Calculated properties

Compound & Space group & Theory & Remark & Highest zone-center phonon frequency [cm⁻¹] \\
\hline
divanadium nitride & P4_2/mnm, no. 136 & HSE06 hybrid DFT & without LO-TO splitting & 690 \\
Pt9FeMo2 & P4/mmm, no. 123 & PET-OMat-S (machine-learned potential) & without LO-TO splitting & 187 \\